Task: estimate the r²SCAN result for the Ir2B(100) surface in P21/m.
Answer: γ_surf 2.27 J/m2

Task: estimate the r²SCAN result for the AgAlSnSe4(100) surface in I-4.
Answer: γ_surf 0.44 J/m2

Task: estimate the GGA-PBEsol result for the Zr14O3N13(001) surface in Pm.
Answer: γ_surf 0.12 J/m2

Q: What does r²SCAN+rVV10 give for the Ba3SrAg8Si4S16(110) surface in F222?
A: The γ_surf is 0.77 J/m2.

Q: What does r²SCAN give for the Ti4Pt2B9(0001) surface in P3m1?
A: The γ_surf is 0.84 J/m2.

Task: estimate the GGA-PBEsol result for the PtAlSi(110) surface in F-43m.
Answer: γ_surf 1.55 J/m2

Q: What does r²SCAN give for the Zr3SiN(011) surface in Cmcm?
A: The γ_surf is 2.13 J/m2.

Q: What does r²SCAN give for the Sc2B3C(101) surface in Cmcm?
A: The γ_surf is 1.94 J/m2.

Task: estimate the r²SCAN result for the NaAu3Hf2O6(11-1) surface in C2/m.
Answer: γ_surf 0.98 J/m2

Task: estimate the r²SCAN result for the Rb32AcTi7O31F(010) surface in P1.
Answer: γ_surf 0.43 J/m2

Q: What does r²SCAN give for the ε-zirconium(II) hydride(112) surface?
A: The γ_surf is 1.61 J/m2.

Task: estimate the r²SCAN+rVV10 result for the Al2Ti3Se8Br2(0001) surface in R-3m.
Answer: γ_surf 0.09 J/m2

Task: estimate the r²SCAN result for the Zn2Ga2O5(11-20) surface in R3m.
Answer: γ_surf 1.07 J/m2

Q: What does r²SCAN give for the SmRuGe(201) surface in Pnma?
A: The γ_surf is 1.40 J/m2.

Task: estimate the r²SCAN+U result for the (21-31) surface plane of MoO3 (molybdic oxide) in R3c.
Answer: γ_surf 0.62 J/m2

Task: estimate the r²SCAN result for the Sc2Hf3Pt3Cu2Sn5(10-1) surface in C2.
Answer: γ_surf 1.89 J/m2

Task: estimate the r²SCAN result for the Ba6Ca4V6O25(10-11) surface in P-3.
Answer: γ_surf 0.63 J/m2

Task: estimate the r²SCAN+rVV10 result for the (22-1) surface plane of realgar (arsenic(II) sulfide).
Answer: γ_surf 0.19 J/m2

Q: What does r²SCAN give for the (11-20) surface of Ti8Os4Ir8Ge3Si5 in R3m (remark: may be polar)?
A: The γ_surf is 2.20 J/m2.

Q: What does r²SCAN+rVV10 give for the TlZr2AsSe2(0001) surface in R3m?
A: The γ_surf is 0.37 J/m2.

Task: estimate the GGA-PBEsol result for the PdSn2(331) surface in Fm-3m.
Answer: γ_surf 0.74 J/m2

Q: What does r²SCAN give for the (110) surface of Sr23Zr4GeO32 in Cm?
A: The γ_surf is 0.63 J/m2.

Q: What does r²SCAN give for the PtCu2Be9(100) surface in P-4m2?
A: The γ_surf is 2.23 J/m2.

Q: What does GGA-PBEsol give for the Hf3Ti3C2N3(131) surface in Cm?
A: The γ_surf is 1.90 J/m2.

Task: estimate the r²SCAN result for the HfTa2N4(131) surface in Cmcm.
Answer: γ_surf 1.82 J/m2

Task: estimate the r²SCAN+U+rVV10 result for the (01-1) surface of Fe2Cr3O12 in P-1.
Answer: γ_surf 0.38 J/m2

Q: What does r²SCAN give for the Re3Ni2Ir(102) surface in Pmma (spin-restricted)?
A: The γ_surf is 3.11 J/m2.

Task: estimate the r²SCAN result for the (116) surface of TaNiB2 in I41/amd.
Answer: γ_surf 2.62 J/m2

Q: What does r²SCAN give for the Y2Au(112) surface in Pnma?
A: The γ_surf is 1.20 J/m2.

Task: estimate the r²SCAN result for the TaSiAs(101) surface in Pnma.
Answer: γ_surf 1.50 J/m2

Q: What does r²SCAN+rVV10 give for the (0001) surface of Pb2MgTeO6 in R-3?
A: The γ_surf is 1.15 J/m2.

Q: What does r²SCAN give for the Pr3Sm2Ge3(001) surface in P4/m?
A: The γ_surf is 0.94 J/m2.